Simulation summary

Formula, Space group, System, Method, ¹⁷O HFC principal value Aii (lowest in magnitude) [MHz], Principal component of A(¹⁷O) with the second-largest magnitude [MHz], Largest-magnitude principal value of the ¹⁷O hyperfine tensor [MHz], Core-polarisation term of the isotropic ¹⁷O HFCC [MHz]
α-Al2O3, -, "C_O-Y_Al pair, charge 0, spin 1, about C1 symmetry, nucleus: O with 4 Al at 1.85 to 1.97 Å, 2.65 Å from the atom with the most spin", HSE06, -11.6, -11.7, -22.9, 2.66
monoclinic ZrO2, P21/c, "Ga on Zr's site next to Ta on Zr's site, charge -1, spin 1/2, about C1 symmetry, nucleus: O with 1 Ga at 2.07 Å, 2 Zr at 2.17 to 2.42 Å and 1 Ta at 2.22 Å, 2.22 Å from the atom with the most spin", HSE06, 2.50, 4.28, -6.31, 1.03